Formula	Space group	Method	Mean atomic volume [A^3/atom]
Hf₃ZrCN₃	#6	PET-OMAD-S (machine-learned potential)	12
Sn₅MgO₆ (tin magnesium oxide)	#99	r2SCAN+D3(BJ)	17